First-principles data

Within DFT-r2SCAN, an O atom (neighbours Ga at 1.82 Å (which has 4 O), Ga at 1.95 Å (5 O), Ga at 1.96 Å (4 O); 3.38 Å from the defect) at an O vacancy holding one H (charge -1; as H on metal; the missing O was bonded to 2 Ga and 1 Zn; nearest metals Ga at 1.6 Å, Ga at 1.6 Å, Zn at 2.3 Å, Ga at 2.9 Å and Ga at 3.1 Å) in a-GaZnO (Ga:Zn = 5:1) (remark: not checked against measurements; a learned potential made the glass; metals trap two of the electrons; without the cell's charged background, about 0.2 eV higher per unit of positive charge; with the core hole its sign may differ) is found to have a ΔEB(O 1s, initial state) with respect to the pristine-film O average of -0.08 eV and an O 1s binding energy shift without final-state effects, relative to the same atom in the absence of the defect of -0.87 eV.